CCSD(T) with measured sublimation enthalpies predicts that the reaction Ru(tmm)(CO)3(g) + 7 N2O(g) → Ru(s) + 3 CO2(g) + 4 CO(g) + 3 H2(g) + 7 N2(g) (tmm: trimethylenemethane) has a ΔH_rxn(298 K) of -18.98 eV. ωB97M(2) with measured sublimation enthalpies and rev-vdW-DF2's formation energy of the solid predicts that the overall reaction NbBr₅(g) + (13/4) SiH₂Cl₂(g) = NbSi₂(s) + (5/4) SiBr₄(g) + (13/2) HCl(g) (remark: the same calculation in ωB97M-V missed its lab check) has a ΔH_rxn(298 K) of 2.17 eV. ωB97M(2) with measured sublimation enthalpies and rev-vdW-DF2's formation energy of the solid predicts that the reaction Ti(CH3CH(CH3)O)4(g) + 2 SiH2I2(g) → TiSi2(s) + 4 CH3C(CH3)O(g) + 2 H2(g) + 4 HI(g) (remark: the same calculation in ωB97M-V missed its lab check) has a ΔH_rxn(298 K) of 6.99 eV. ωB97M(2) with measured sublimation enthalpies and rev-vdW-DF2's formation energy of the solid predicts that the reaction 3 Rh(acac)(CO)2(g) + 4 SiH4(g) → Rh3Si4(s) + 3 CH3CCH(g) + 3 CH2CO(g) + 6 CO(g) + 13/2 H2(g) + 3 H2O(g) (acac: acetylacetonate) (remark: the same calculation in ωB97M-V missed its lab check) has a ΔH_rxn(298 K) of 5.05 eV. CCSD(T) with measured sublimation enthalpies predicts that the reaction Ir(C2H4)2Cp(g) + 5/2 H2(g) → Ir(s) + 9/2 C2H4(g) has a ΔH_rxn(298 K) of 0.20 eV. ωB97M-V with measured sublimation enthalpies and rev-vdW-DF2's formation energy of the solid gives the net ALD reaction TiCl₄(g) + 3 SiH₂Cl₂(g) → TiSi(s) + 6 HCl(g) + 2 SiCl₂(g) (remark: this method missed its lab check) a ΔH_rxn(298 K) of 6.46 eV. CCSD(T) with measured sublimation enthalpies and rev-vdW-DF2's formation energy of the solid gives the reaction Ni(CO)₄(g) + 2 SiH₃N(CH₃)₂(g) → NiSi₂(s) + 2 HN(CH₃)₂(g) + 4 CO(g) + 2 H₂(g) a ΔH_rxn(298 K) of 0.94 eV. ωB97M-V with measured sublimation enthalpies and rev-vdW-DF2's formation energy of the solid predicts that the deposition of one formula unit of solid Ni₂Si from the gaseous precursors 2 Ni(CO)₄ + 3 SiH₂I₂ with 2 SiHI₃ + 8 CO + 2 H₂ as gaseous by-products (remark: this method missed its lab check) has a ΔH_rxn(298 K) of -0.26 eV.